Y3C (Immm, no. 71) / LDA / volume per atom 23.8 A^3/atom
W2RhC (P63/mmc) / HSE / DOS within ~0.2 eV of EF 0.432 states/eV per atom
MoAl2 (Cmmm, no. 65) / HSE / ΔHf -0.20 eV atom⁻¹
Sn7Ge (I-42m, no. 121) / HSE / DOS within ~0.4 eV of EF 0.413 states/eV per atom / highest zone-center phonon frequency of the computed cell 148.6 cm⁻¹ / mixing energy relative to Sn and Ge in the I41/amd structure 13.00 meV/atom
YCuSe2 (Pnma, no. 62) / GGA-PBEsol / ΔHf -1.22 eV atom⁻¹
HfZr3SSe7 (P3m1, no. 156) / r²SCAN+rVV10 / hole conductivity effective mass (directional harmonic mean) 0.291 m_e
LiAlI4 (I-4), -1.5% biaxial strain in the (100) plane, other dimensions held / WC / calculated band gap 3.49 eV
CaRuCuSi2 (I-4m2) / HSE (remark: without LO-TO splitting) / highest-frequency Γ mode without LO–TO splitting 396 cm⁻¹
Ba2Ga2Al2Se5S3 (P1, no. 1) / r²SCAN / theoretical density 4.052 g/cm^3 / mean nearest-neighbour (NN) spacing 2.469 Å / unit cell dimension a 6.120 Å / lattice parameter b 8.008 Å / length of lattice vector c 8.019 Å / average nearest-neighbor distance around S (CN = 2) 2.283 Å
Sc2AlN3 (Immm, no. 71), -0.5% [001] uniaxial strain / HSE / calculated band gap 1.57 eV
Bi2OS2 (P4/nmm, no. 129) / HSE06+D3 (remark: without LO-TO splitting) / highest-frequency Γ mode without LO–TO splitting 497 cm⁻¹
MgLaCu2P2 (P-3m1) / HSEsol / second-order elastic constant C33 104.4 GPa / second-order elastic constant C44 33.11 GPa / VRH Poisson's ratio 0.298 / polycrystalline P-wave velocity 5.195 km/s / polycrystalline shear wave velocity 2.787 km/s / Debye temperature from elastic constants 359.9 K